First-principles data

## aqueous cleavage of the Si-H bond of Si(OSiH3)(SiH3)(OH)-H (a cluster model of silicon with oxygen) by HF, explicit solvation by 3 further H2O, 1 mol dm⁻³ etchant, by an associative mechanism
r²SCAN-D4/SMD//B3LYP-D4 results
remark: this method missed its lab check
largest free energy barrier at 25 °C measured from the reactants or any preceding minimum: 49.6 kJ mol⁻¹
log10 of the per-bond transition state theory rate in s⁻¹ at 25 °C in 1 M etchant: 4.1

## Si-H oxidation step for SiGe in aqueous PAA (peracetic acid) modeled with the SiH2(GeH3)-H cluster, microsolvated by 3 additional H2O, c(etchant) = 1 mol/L, oxidation in multiple steps
ωB97M-V/SMD//B3LYP-D4 results
remark: this method missed its lab check
largest free energy barrier at 25 °C measured from the reactants or any preceding minimum: 137.8 kJ mol⁻¹
log10 of the per-bond transition state theory rate in s⁻¹ at 25 °C in 1 M etchant: -11.4
log10 k_Eyring (second order, per bond, k in L mol⁻¹ s⁻¹, dilute limit, 25 °C): -11.4

## aqueous cleavage of the Hf-O bond of Hf(OH)3-OAl(OH)2(H2O) (a cluster model of doped or mixed HfO2) by HF2⁻, 3 added explicit waters, c(etchant) = 1 mol/L, via initial addition of the new group to the metal
ωB97M-V/SMD//B3LYP-D4 results
remark: this method missed its lab check; the metal has fewer neighbors than in many solids, so may react far more easily than its film; the metal may hold too few waters; ωB97M-V's barriers on metals are below measured ones; forms with a further bridge, which can be much lower, were left out
largest free energy barrier at 25 °C measured from the reactants or any preceding minimum: 60.8 kJ mol⁻¹
log10 of the per-bond transition state theory rate in s⁻¹ at 25 °C in 1 M etchant: 2.1

## aqueous cleavage of the Ge-O bond of GeH3-OH by H2O2 (keeping its O-O bond), 3 added explicit waters, c(etchant) = 1 mol/L, associative path instead of the lowest path located
r²SCAN-D4/SMD//B3LYP-D4 results
remark: this method missed its lab check; rough, as a constrained structure stands in for a saddle
largest free energy barrier at 25 °C measured from the reactants or any preceding minimum: 70.1 kJ mol⁻¹

## the aqueous cleavage of the Si-H bond of Si(OH)-H on an edge of a ten-atom cage cut from silicon and capped with H, as on a (100) face (a cluster model of silicon) by HF2⁻, 3 further explicit waters, etchant at 1 mol/L, associative path
LC-ωPBE-D3(BJ)/SMD//B3LYP-D4 results
remark: this method missed its lab check
largest free energy barrier at 25 °C measured from the reactants or any preceding minimum: 79.7 kJ mol⁻¹
log10 of the per-bond transition state theory rate in s⁻¹ at 25 °C in 1 M etchant: -1.2

## aqueous Ti(OH)3-OTi(OH)3 + NH3 reaction (Ti–O cleavage, TiO2 cluster model), 3 additional explicit waters, etchant concentration 1 mol L⁻¹, via initial coordination of the entering ligand to the metal, not the lowest route located
PBE0-D3(BJ)/SMD//B3LYP-D4 results
remark: this method missed its lab check; the metal has fewer neighbors than in many solids, so may react far more easily than its film; the metal may hold too few waters; ωB97M-V's barriers on metals are below measured ones; forms with a further bridge, which can be much lower, were left out
largest free energy barrier at 25 °C measured from the reactants or any preceding minimum: 69.1 kJ mol⁻¹

## Ge-H bond cleavage in Ge(SiH3)F2-H (SiGe cluster model) by aqueous HF, explicit solvation by 3 further H2O, 1 mol dm⁻³ etchant, by an associative mechanism
LC-ωPBE-D3(BJ)/SMD//B3LYP-D4 results
remark: this method missed its lab check; ωB97M-V's barriers for Ge and SiGe are far above those from measured etch rates
largest free energy barrier at 25 °C measured from the reactants or any preceding minimum: 126.6 kJ mol⁻¹
log10 of the per-bond transition state theory rate in s⁻¹ at 25 °C in 1 M etchant: -9.4

## HCl-induced splitting of the Si–N bond in a water-solvated silicon nitride cluster (SiF3-N(SiH3)2), 3 extra explicit H2O, [preassociated etchant] = 1 M, associative alternative to the lowest-energy path found
r²SCAN-D4/SMD//B3LYP-D4 results
remark: this method missed its lab check; ωB97M-V's Si-N barriers are far below those from measured etch rates
largest free energy barrier at 25 °C measured from the reactants or any preceding minimum: 49.7 kJ mol⁻¹

## the aqueous cleavage of the Si-Si bond of Si(OH)3-SiH3 (a cluster model of silicon) by F⁻ with NH4⁺, 3 further explicit waters, etchant at 1 mol/L, its parts already together, associative path
LC-ωPBE-D3(BJ)/SMD//B3LYP-D4 results
remark: this method missed its lab check
largest free energy barrier at 25 °C measured from the reactants or any preceding minimum: 74.8 kJ mol⁻¹
log₁₀(k_TST/s⁻¹) per bond (25 °C, [preassociated etchant] = 1 M): -0.3

## the aqueous oxidation of the Si-H bond of Si(OH)-H on an edge of a ten-atom cage cut from silicon and capped with H, as on a (100) face (a cluster model of silicon) by HO2⁻, 3 further explicit waters, etchant at 1 mol/L, multistep oxidation
r²SCAN-D4/SMD//B3LYP-D4 results
remark: this method missed its lab check
largest free energy barrier at 25 °C measured from the reactants or any preceding minimum: 39.3 kJ mol⁻¹
log10 of the per-bond transition state theory rate in s⁻¹ at 25 °C in 1 M etchant: 5.9

## the aqueous cleavage of the Si-O bond of Si(OH)3-OB(OH)2 (a cluster model of borosilicate glass) by HF2⁻, 3 further explicit waters, etchant at 1 mol/L, associative path
PBE0-D3(BJ)/SMD//B3LYP-D4 results
remark: this method missed its lab check
largest free energy barrier at 25 °C measured from the reactants or any preceding minimum: 39.6 kJ mol⁻¹
log10 of the per-bond transition state theory rate in s⁻¹ at 25 °C in 1 M etchant: 5.9

## ethylenediamine-assisted hydrolysis of the Si–O bond in Si(OH)3-OSiH3 (SiO2 cluster model) in aqueous solution, explicit solvation by 3 further H2O, 1 mol dm⁻³ etchant, by an associative mechanism
PBE0-D3(BJ)/SMD//B3LYP-D4 results
remark: this method missed its lab check
largest free energy barrier at 25 °C measured from the reactants or any preceding minimum: 57.7 kJ mol⁻¹
log10 of the per-bond transition state theory rate in s⁻¹ at 25 °C in 1 M etchant: 2.7

## the aqueous cleavage of the Zn-O bond of Zn(OH)(H2O)2-OIn(OH)2(H2O) (a cluster model of an oxide of In, Ga, Zn or Sn, such as IGZO or ITO) by OH⁻, 3 further explicit waters, etchant at 1 mol/L, hydrolysis
ωB97M-V/C-PCM//B3LYP-D4 results
remark: this method missed its lab check; the metal has fewer neighbors than in many solids, so may react far more easily than its film; the metal may hold too few waters; ωB97M-V's barriers on metals are below measured ones; forms with a further bridge, which can be much lower, were left out
largest free energy barrier at 25 °C measured from the reactants or any preceding minimum: 55.1 kJ mol⁻¹
log10 of the per-bond transition state theory rate in s⁻¹ at 25 °C in 1 M etchant: 3.1

## aqueous cleavage of the Si-H bond of Si(SiH3)(CH3)(OH)-H (a cluster model of silicon with carbon) by F⁻, explicit solvation by 3 further H2O, 1 mol dm⁻³ etchant, by an associative mechanism
ωB97M-V/SMD//B3LYP-D4 results
remark: this method missed its lab check
largest free energy barrier at 25 °C measured from the reactants or any preceding minimum: 82.7 kJ mol⁻¹
log10 of the per-bond transition state theory rate in s⁻¹ at 25 °C in 1 M etchant: -1.7
log10 k_Eyring (second order, per bond, k in L mol⁻¹ s⁻¹, dilute limit, 25 °C): -1.7

## Si–O bond-breaking reaction of the SiO2 model cluster Si(OH)2F-OSiH3 with HF and HCl in water, microsolvated by 3 additional H2O, c(preassociated etchant) = 1 mol/L, associative path
ωB97M-V/C-PCM//B3LYP-D4 results
remark: this method missed its lab check
largest free energy barrier at 25 °C measured from the reactants or any preceding minimum: 51.3 kJ mol⁻¹
log₁₀(k_TST/s⁻¹) per bond (25 °C, [preassociated etchant] = 1 M): 3.8

## Si-O bond-breaking step for hydridosilsesquioxane (cluster model SiH3-OSiH3) reacting with HF2⁻ in water, explicit solvation by 3 further H2O, 1 mol dm⁻³ etchant, by an associative mechanism
ωB97M-V/C-PCM//B3LYP-D4 results
remark: this method missed its lab check
largest free energy barrier at 25 °C measured from the reactants or any preceding minimum: 64.3 kJ mol⁻¹
log10 of the per-bond transition state theory rate in s⁻¹ at 25 °C in 1 M etchant: 1.5

## the aqueous cleavage of the Ge-Ge bond of Ge(GeH3)F2-GeH3 (a cluster model of germanium) by water, 3 further explicit waters, in pure water, direct path with no adduct
ωB97M-V/SMD//B3LYP-D4 results
remark: this method missed its lab check; ωB97M-V's barriers for Ge and SiGe are far above those from measured etch rates
largest free energy barrier at 25 °C measured from the reactants or any preceding minimum: 143.7 kJ mol⁻¹
log10 of the reaction rate per bond in 1/s from the Eyring equation for pure water at 25 °C: -12.4

## reaction in which H2O2 in water oxidizes the gallium–arsenic bond of the GaAs model cluster Ga(OH)2(H2O)-AsH2, microsolvated by 3 additional H2O, c(etchant) = 1 mol/L, oxidation in multiple steps
r²SCAN-D4/SMD//B3LYP-D4 results
remark: this method missed its lab check; B3LYP-D4 and ωB97M-V disagree, so the saddle may be misplaced; the metal has fewer neighbors than in many solids, so may react far more easily than its film; the metal may hold too few waters; ωB97M-V's barriers on metals are below measured ones
largest free energy barrier at 25 °C measured from the reactants or any preceding minimum: 63.5 kJ mol⁻¹
log10 of the per-bond transition state theory rate in s⁻¹ at 25 °C in 1 M etchant: 1.7

## HF2⁻-induced Si–O scission of Si(NH2)2(OH)-OSiH3 (SiON cluster model) in water, second alternative to the lowest reaction path found, via an associative mechanism, 3 extra explicit waters, c(etchant) = 1 mol/L
ωB97M-V/C-PCM//B3LYP-D4 results
remark: this method missed its lab check
largest free energy barrier at 25 °C measured from the reactants or any preceding minimum: 71.5 kJ mol⁻¹

## aqueous Ge(OH)3-OGeH3 + HF reaction (Ge–O cleavage, GeO2 cluster model), explicit solvation by 3 further H2O, 1 mol dm⁻³ etchant, by an associative mechanism
r²SCAN-D4/SMD//B3LYP-D4 results
remark: this method missed its lab check
largest free energy barrier at 25 °C measured from the reactants or any preceding minimum: 33.1 kJ mol⁻¹
log10 of the per-bond transition state theory rate in s⁻¹ at 25 °C in 1 M etchant: 7.0

## Ge–Ge bond scission by H2F3⁻ in water for the germanium model cluster GeH2(GeH3)–GeH3, 1 M etchant, 3 more waters treated explicitly, direct channel with no intermediate adduct, distinct from the lowest-lying path found
ωB97M-V/SMD//B3LYP-D4 results
remark: this method missed its lab check; ωB97M-V's barriers for Ge and SiGe are far above those from measured etch rates
largest free energy barrier at 25 °C measured from the reactants or any preceding minimum: 149.4 kJ mol⁻¹

## Ge(GeH3)3-H oxidation at the Ge-H bond (Ge cluster model, oxidant: AcOOH, solvent: water), extra explicit H2O: 3, etchant: 1 mol/L, mechanism: one-step oxidation
ωB97M-V/C-PCM//B3LYP-D4 results
remark: this method missed its lab check; B3LYP-D4 and ωB97M-V disagree, so the saddle may be misplaced; probably too high, as this functional overestimates saddles with a long O-O bond; ωB97M-V's barriers for Ge and SiGe are far above those from measured etch rates
largest free energy barrier at 25 °C measured from the reactants or any preceding minimum: 137.2 kJ mol⁻¹
log10 of the per-bond transition state theory rate in s⁻¹ at 25 °C in 1 M etchant: -11.2

## aqueous cleavage of the B-O bond of [B(OH)F2-OSiH3]⁻ (a cluster model of borosilicate glass) by HF with H3O⁺, 3 further explicit waters, etchant at 1 mol/L, its parts already together, dissociative path
PBE0-D3(BJ)/SMD//B3LYP-D4 results
remark: this method missed its lab check
largest free energy barrier at 25 °C measured from the reactants or any preceding minimum: 47.6 kJ mol⁻¹
log₁₀(k_TST/s⁻¹) per bond (25 °C, [preassociated etchant] = 1 M): 4.5

## aqueous Ge-O scission with H2PO4⁻ as the etching species (Ge(OH)3-OGe(OH)3 cluster for GeO2), 3 added explicit waters, c(etchant) = 1 mol/L, associative path instead of the lowest path located
ωB97M-V/SMD//B3LYP-D4 results
remark: this method missed its lab check
largest free energy barrier at 25 °C measured from the reactants or any preceding minimum: 39.7 kJ mol⁻¹

## aqueous-phase attack of the HF2⁻ ion that cleaves the Si–N bond of Si(OH)F2-NHSiH3 (a cluster representing silicon nitride), explicit solvation by 3 further H2O, 1 mol dm⁻³ etchant, by an associative mechanism
r²SCAN-D4/SMD//B3LYP-D4 results
remark: this method missed its lab check; ωB97M-V's Si-N barriers are far below those from measured etch rates
largest free energy barrier at 25 °C measured from the reactants or any preceding minimum: 15.5 kJ mol⁻¹
log10 of the per-bond transition state theory rate in s⁻¹ at 25 °C in 1 M etchant: 10.1

## the aqueous oxidation of the Si-Si bond of SiH2(OH)-Si(GeH3)3 (a cluster model of SiGe) by H2O2, 3 further explicit waters, etchant at 1 mol/L, multistep oxidation
r²SCAN-D4/SMD//B3LYP-D4 results
remark: this method missed its lab check
largest free energy barrier at 25 °C measured from the reactants or any preceding minimum: 65.2 kJ mol⁻¹
log10 of the per-bond transition state theory rate in s⁻¹ at 25 °C in 1 M etchant: 1.4

## aqueous Si-Ge scission with OH⁻ as the etching species (Si(GeH3)2F-GeH3 cluster for SiGe), explicit solvation by 3 further H2O, 1 mol dm⁻³ etchant, by an associative mechanism
LC-ωPBE-D3(BJ)/SMD//B3LYP-D4 results
remark: this method missed its lab check; ωB97M-V's barriers for Ge and SiGe are far above those from measured etch rates
largest free energy barrier at 25 °C measured from the reactants or any preceding minimum: 37.3 kJ mol⁻¹
log10 of the per-bond transition state theory rate in s⁻¹ at 25 °C in 1 M etchant: 6.3

## the aqueous cleavage of the B-O bond of B(OH)2-OB(OH)2 (a cluster model of B2O3) by OH⁻, 3 further explicit waters, etchant at 1 mol/L, an alternative to the lowest path found, associative path
ωB97M-V/SMD//B3LYP-D4 results
remark: this method missed its lab check
largest free energy barrier at 25 °C measured from the reactants or any preceding minimum: 43.5 kJ mol⁻¹

## scission of the Si–O bond in the borosilicate glass model cluster SiF3-OB(OH)2 by aqueous HF2⁻, explicit solvation by 3 further H2O, 1 mol dm⁻³ etchant, by an associative mechanism
ωB97M-V/SMD//B3LYP-D4 results
remark: this method missed its lab check
largest free energy barrier at 25 °C measured from the reactants or any preceding minimum: 19.4 kJ mol⁻¹
log10 of the per-bond transition state theory rate in s⁻¹ at 25 °C in 1 M etchant: 9.4

## aqueous cleavage of the Si-O bond of C6H18O3Si3 (SMILES C[Si]1(C)O[Si](C)(C)[O:2][Si:1](C)(C)O1, between its mapped atoms) by acid hydrolysis with H3O⁺, 3 added explicit waters, c(etchant) = 1 mol/L, associative path instead of the lowest path located
LC-ωPBE-D3(BJ)/SMD//B3LYP-D4 results
remark: this method missed its lab check; probably too high, as the hydronium must stay beside the bond
largest free energy barrier at 25 °C measured from the reactants or any preceding minimum: 96.0 kJ mol⁻¹

## Si-Si scission by F⁻(aq) (Si model cluster: SiHF2-SiH3), 3 added explicit waters, c(etchant) = 1 mol/L, associative path instead of the lowest path located
ωB97M-V/SMD//B3LYP-D4 results
remark: this method missed its lab check
largest free energy barrier at 25 °C measured from the reactants or any preceding minimum: 75.6 kJ mol⁻¹

## HF-induced splitting of the Si–N bond in a water-solvated silicon nitride cluster (SiF3-NHSi(OH)3), explicit solvation by 3 further H2O, 1 mol dm⁻³ etchant, by an associative mechanism
LC-ωPBE-D3(BJ)/SMD//B3LYP-D4 results
remark: this method missed its lab check; ωB97M-V's Si-N barriers are far below those from measured etch rates
largest free energy barrier at 25 °C measured from the reactants or any preceding minimum: 36.2 kJ mol⁻¹
log10 of the per-bond transition state theory rate in s⁻¹ at 25 °C in 1 M etchant: 6.5